Computed values

Q: What does PBE+rVV10L give for As-site Se (SeAs) in Y2AsBr3 (space group No. 123) (1 in 4) (remark: doubtful: it includes the strain energy of another functional's geometry)?
A: The substitution energy is -1.8 eV.

Q: What does LAK give for In substituting for Cu (7-fold site) in Cu3Se2 (space group Cm) (1 in 18) (remark: doubtful: it includes the strain energy of another functional's geometry)?
A: The substitution energy is -0.3 eV.

Task: estimate the r2SCAN result for N-site S (SN) (next to 1 Nb and 5 Zr) in Zr3NbN4 (space group No. 65) (1 in 16).
Answer: substitution energy 2.3 eV

Task: estimate the PW91 result for As substituting for Ge (site 3 of 3) in Si2CGe (space group P1) (1 in 6) (remark: doubtful: it includes the strain energy of another functional's geometry).
Answer: substitution energy 0.1 eV

Q: What does PBEsol give for Y substituting for V in VTiSi2 (space group Cmmm) (1 in 8)?
A: The substitution energy is 0.1 eV.

Task: estimate the r²SCAN+D3(BJ)-ATM result for Ga-site Si (SiGa) in ordered Ga0.5Al0.5P (space group No. 115) (1 in 8) (remark: doubtful).
Answer: substitution energy 1.6 eV

Task: estimate the vdW-DF-C09 result for Si-site Al (AlSi) in ordered Sn0.5Si0.5C (space group No. 160) (1 in 7) (remark: doubtful: it includes the strain energy of another functional's geometry).
Answer: substitution energy 0.6 eV

Task: estimate the PBE result for Co-site Zn (ZnCo) (7-fold site) in Co9S8 (space group No. 139) (1 in 18).
Answer: substitution energy 1.2 eV

Task: estimate the PET-OMat-S (machine-learned potential) result for Mg-site Au (AuMg) (site 2 of 2) in Mg2GeSiO6 (space group No. 146) (1 in 8).
Answer: substitution energy 8.0 eV

Q: What does PBEsol give for Al-site Ga (GaAl) (site 2 of 5) in CuAl7 (space group No. 10) (1 in 28)?
A: The substitution energy is 0.1 eV.

Task: estimate the PET-OMat-S (machine-learned potential) result for Fe-site Ga (GaFe) in Fe2CoPd (space group No. 123) (1 in 16).
Answer: substitution energy -1.0 eV

Q: What does LDA give for Re-site Fe (FeRe) in Re2B (space group No. 140) (1 in 16)?
A: The substitution energy is -0.3 eV.

Task: estimate the r2SCAN result for Ga-site Al (AlGa) in chalcopyrite LiGaTe2 (1 in 10).
Answer: substitution energy -0.4 eV

Task: estimate the PBEsol result for N-site S (SN) (next to 3 Hf and 3 Nb) in HfTaNb2N4 (space group No. 156) (1 in 16).
Answer: substitution energy 3.5 eV

Q: What does r²SCAN+D3(BJ)-ATM give for P-site Ge (GeP) (site 3 of 3) in TaNb3AsP3 (space group No. 8) (1 in 9) (remark: doubtful: it includes the strain energy of another functional's geometry)?
A: The substitution energy is 2.0 eV.

Q: What does LDA give for Se-site I (ISe) (site 1 of 3) in InGa3Se3S (space group No. 156) (1 in 12) (remark: doubtful: it includes the strain energy of another functional's geometry)?
A: The substitution energy is 0.9 eV.

Task: estimate the r2SCAN result for Ga-site Ge (GeGa) (site 1 of 2) in In3Ga2AlN6 (space group No. 8) (1 in 6).
Answer: substitution energy 1.5 eV

Q: What does MACE-MPA-0 (machine-learned potential) give for Hg substituting for Cd in LiCdC12 (space group P6/mmm) (1 in 4)?
A: The substitution energy is 0.2 eV.

Q: What does BLYP give for Si substituting for B in AlBN2 (space group Pmc21) (1 in 16) (remark: doubtful: it includes the strain energy of another functional's geometry)?
A: The substitution energy is 2.3 eV.

Task: estimate the MACE-MPA-0+D3(BJ) (machine-learned potential) result for Mg-site Cu (CuMg) in ordered Mg0.5Zn0.5O (space group No. 115) (1 in 8).
Answer: substitution energy 4.9 eV

Q: What does PBEsol+D3(BJ) give for N-site S (SN) in willemite-II Si3N4 (space group No. 220) (1 in 16) (remark: doubtful: it includes the strain energy of another functional's geometry)?
A: The substitution energy is 5.0 eV.

Q: What does PBEsol give for N-site S (SN) in Hf3ZrC2N2 (space group No. 139) (1 in 8) (remark: doubtful: two programs disagree under PBEsol)?
A: The substitution energy is 2.2 eV.

Task: estimate the PBE result for Si substituting for Al in Cu2InAlO4 (space group P-3m1) (1 in 4).
Answer: substitution energy 3.0 eV

Task: estimate the MACE-MPA-0 (machine-learned potential) result for Co-site Ni (NiCo) in CoPtSi4 (space group No. 166) (1 in 4).
Answer: substitution energy 0.5 eV